r²SCAN+rVV10 predicts that the etch step *NH + HCl(g) → Cl (on 1 Si) + *NH-H (HCl splitting its H-Cl bond; once the site has reacted with 1 HCl) on bare β-Si3N4(0001) (1.50 nm² cell) (remark: the surface is metastable, as it has a lower form) has a length of the new N-H bond in the product of 1.04 Å.